Simulation summary

* wurtzite GaN (P63mc), F on N's site next to Mn on Ga's site, charge +2, spin 2, about Cs symmetry, nucleus: Ga with 4 N at 1.93 to 1.97 Å, 3.02 Å from the atom with the most spin, mean of 2 alike: DD-PBE0 on HSE06 geometries ⁶⁹Ga quadrupole coupling constant 9.70 MHz, integrated spin magnetization in the atom's Voronoi volume 0.011 electrons